Calculated properties

* CaPtPb2O6 (No. 65): optB88-vdW (remark: doubtful) mean density of states in a window of roughly ±0.2 eV centred on EF 0.393 states/eV per atom
* Mg3CdSSeTe2 (Cm), at 1 GPa: r²SCAN static dielectric constant κ 8
* Mg4InNbO8 (F-43m): r²SCAN calculated minimum vertical band gap 3.652 eV
* MoRu3Al2 (P4/mmm): PET-OMAD-S (machine-learned potential) compression modulus 230 GPa
* Mg2HgO3 (No. 166): r2SCAN+D3(BJ)-ATM average volume per atom 12 Å3/atom
* Ba6BiSb2Br3 (No. 12): r2SCAN+SOC average volume per atom 43 Å3/atom
* Ba3In4O9 (No. 155): GGA-PBEsol average volume per atom 15 Å3/atom
* CaPd3B (No. 99): HSE formation energy -0.7 eV/atom